Calculated properties

Q: What does SCAN+rVV10 give for H4Hg2P2BrCl [#25] (remark: doubtful: it includes the strain energy of another functional's geometry)?
A: The formation energy per atom is -0.30 eV per atom.

Q: What does RPA@r2SCAN give for V5Ta [P-62m]?
A: The formation energy per atom is 0.28 eV per atom.

Q: What does hybrid DFT (HSE06) give for SrZnO2 [R-3m]?
A: The formation energy per atom is -2.06 eV per atom.

Task: estimate the r2SCAN+D3(BJ) result for Pt5PdS12 [#12].
Answer: formation energy per atom -0.47 eV per atom

Task: estimate the DFT (r2SCAN) result for ZrScGa4 [#191].
Answer: formation energy per atom -0.58 eV per atom

Task: estimate the DFT (r2SCAN) result for FePtF6 [#163] (spins ferromagnetic).
Answer: formation energy per atom -1.92 eV per atom

Task: estimate the vdW-DF2 result for KGaGeO4 [#5] (remark: doubtful: it includes the strain energy of another functional's geometry).
Answer: formation energy per atom -1.91 eV per atom

Task: estimate the hybrid DFT (HSE06) result for RuCu4Au4 [I4/mmm].
Answer: formation energy per atom 0.12 eV per atom

Q: What does hybrid DFT (HSE06) give for Cu2Li2MoO4 [#12] (remark: doubtful: it includes the strain energy of another functional's geometry)?
A: The formation energy per atom is -1.20 eV per atom.

Q: What does BEEF-vdW give for In2SbTe3 [#164] (remark: doubtful: it includes the strain energy of another functional's geometry)?
A: The formation energy per atom is -0.20 eV per atom.

Q: What does DFT-LDA give for ordered Bi2S0.5Te2.5 [#8] (remark: doubtful: it includes the strain energy of another functional's geometry)?
A: The formation energy per atom is -0.24 eV per atom.

Q: What does hybrid DFT (HSE06) give for CaLaSn4 [F-43m]?
A: The formation energy per atom is -0.41 eV per atom.

Q: What does optB88-vdW give for MoGe2 [Pnma] (remark: doubtful: it includes the strain energy of another functional's geometry)?
A: The formation energy per atom is 0.02 eV per atom.

Task: estimate the DFT (r2SCAN) result for CuCoS2 [#194].
Answer: formation energy per atom -0.41 eV per atom

Q: What does r2SCAN+rVV10 give for indium orthotantalate [#36] (remark: doubtful: it includes the strain energy of another functional's geometry)?
A: The formation energy per atom is -2.56 eV per atom.

Task: estimate the DFT (r2SCAN) result for Ir2RhAl4 [R-3m].
Answer: formation energy per atom -0.98 eV per atom

Q: What does DFT-LDA give for InTe2 [C2/m] (remark: doubtful: it includes the strain energy of another functional's geometry)?
A: The formation energy per atom is -0.17 eV per atom.

Q: What does DFT (PBEsol) give for Mg2CuAlS4 [#121]?
A: The formation energy per atom is -1.11 eV per atom.

Task: estimate the DFT (r2SCAN) result for Na2PdSe2 [Cmc21].
Answer: formation energy per atom -0.96 eV per atom

Q: What does DFT-LDA give for SrYF5 [P4/mmm] (remark: doubtful: it includes the strain energy of another functional's geometry)?
A: The formation energy per atom is -4.29 eV per atom.

Task: estimate the DFT (PBEsol) result for MgCrBr6 [R-3].
Answer: formation energy per atom -0.99 eV per atom

Q: What does DFT (PBEsol) give for Sc4RhCu2Pb [R-3m]?
A: The formation energy per atom is -0.47 eV per atom.

Task: estimate the DFT (PBEsol) result for RbIr3O6 [C2/m].
Answer: formation energy per atom -0.89 eV per atom

Q: What does revTPSS give for ordered Mg0.25Zn0.75Pt [#139] (remark: doubtful: it includes the strain energy of another functional's geometry)?
A: The formation energy per atom is -0.64 eV per atom.

Q: What does SG4 give for 1T-SnSe2 [P-3m1] (remark: doubtful: it includes the strain energy of another functional's geometry)?
A: The formation energy per atom is -0.38 eV per atom.
In experiments on SnSe2 (P-3m1), the formation enthalpy is -124.7 kJ/mol (298 K).

Q: What does DFT-LDA give for Sr3Cu2Fe2O5Se2 [#139] (remark: doubtful: it includes the strain energy of another functional's geometry)?
A: The formation energy per atom is -1.92 eV per atom.

Task: estimate the MACE-MPA-0 (machine-learned potential) result for Nb6FeSb2 [P-62m].
Answer: formation energy per atom -0.13 eV per atom

Q: What does PET-OMAD-S (machine-learned potential) give for B7PAs2Sb4 [#160]?
A: The formation energy per atom is 0.22 eV per atom.

Q: What does MS0 give for Lu3CuO6 [P-1] (remark: doubtful: it includes the strain energy of another functional's geometry)?
A: The formation energy per atom is -2.97 eV per atom.

Task: estimate the vdW-DF2 result for BaNbAs2 [#194].
Answer: formation energy per atom -0.67 eV per atom

Q: What does vdW-DF-cx give for C38H52N2Te2 [#2] (remark: doubtful: it includes the strain energy of another functional's geometry)?
A: The formation energy per atom is -0.01 eV per atom.

Q: What does BLYP give for RbCdSbCl6 [#149] (remark: doubtful: it includes the strain energy of another functional's geometry)?
A: The formation energy per atom is -1.43 eV per atom.